trigonal In3AlPAs3 in P3m1 / PBE+D3 / heat of formation: -0.30 eV per atom
tetragonal BiRhO2S in P4mm / r²SCAN+rVV10 (remark: doubtful: it includes the strain energy of another functional's geometry) / heat of formation: -0.78 eV per atom
tetragonal perovskite BaTiO3, -3% strain applied along the [001] axis / DFT-PBE / average lateral strain: 0.660 %
monoclinic HfTi2VO8 in Pm, +2.4% uniaxial deformation along [100], cell otherwise fixed / BLYP / total magnetic moment per atom: 0.08 μB/atom
tetragonal ordered Sc0.75In0.25N in P4/mmm / PBE0 / calculated E_g: 2.08 eV
orthorhombic ordered Hf0.5Zr0.5As2 in Pmn21 / rSCAN / DOS within ~0.4 eV of E_F: 0.148 states/eV per atom
trigonal Cd2Zn2S3Se in P3m1, +1.2% strain applied along the [1-100] axis / HSE06@PBE / calculated E_g: 1.62 eV
MoS2, ultrathin sheet / DFT-r2SCAN / electron affinity (EA): 4.45 eV
18R-ZnS in R3m, initial space group R3m, form 1 / DFT-PBEsol / heat of formation: -0.91 eV per atom [expt.: ZnS (sphalerite, F-43m): formation enthalpy -202.9 kJ/mol (298 K)]
Gd2Fe2CoSi9 in Cmcm / PBE+U / cell parameter a: 12.62 Å / unit-cell parameter b: 6.944 Å / c lattice constant: 9.288 Å
tetragonal Sr2HfTiO6 in P4/mmm / DFT-PBEsol / average volume per atom: 12.8 Å3/atom
rhombohedral YIn2AlO6 in R3 / DFT-PBEsol / orientationally averaged effective hole mass (harmonic average): 2.177 m_0